First-principles data

At the r²SCAN+rVV10 level, Hg24Zn7TcSe32 in I-42m shows a ΔH_f of -0.3 eV/atom.
According to HSE06, CaAl2Se4 in Cccm has a ΔH_f of -1.4 eV/atom.
According to r²SCAN, Tb2TiAl9 in P4/mmm has a ΔH_f of -0.4 eV/atom.
According to r²SCAN, CuAs2 in P21/c has a ΔH_f of 0.0 eV/atom.
According to r²SCAN, ZrNb3Al2C2 in Cm has a ΔH_f of -0.7 eV/atom.
According to HSE06, CuAu-ordered Ga2AsP in P-4m2 has a ΔH_f of -0.5 eV/atom.
According to r²SCAN+rVV10, PmI3 in P63/mmc has a ΔH_f of -1.5 eV/atom.
According to r²SCAN, Ca2Co12Si7 in P-6 has a ΔH_f of -0.3 eV/atom.
According to r²SCAN, Ru3Ir in P63/mmc has a ΔH_f of -0.1 eV/atom.
According to r²SCAN, Y4CN in Imma has a ΔH_f of -0.8 eV/atom.
At the r²SCAN level, Ta4BTe8 in Pbam shows a ΔH_f of -0.5 eV/atom.
At the r²SCAN level, Ba2Ru7O18 in P-1 shows a ΔH_f of -1.5 eV/atom.
According to r²SCAN, Ag6Mo10O33 in P-1 has a ΔH_f of -1.7 eV/atom.
At the r²SCAN+rVV10 level, Bi4Sb3S in Pm shows a ΔH_f of 0.0 eV/atom.
At the r²SCAN level, FeCo4Ga in P3m1 shows a ΔH_f of -0.1 eV/atom.
According to vdW-DF3-opt2, AsTeSe2 in P1 has a ΔH_f of 0.0 eV/atom.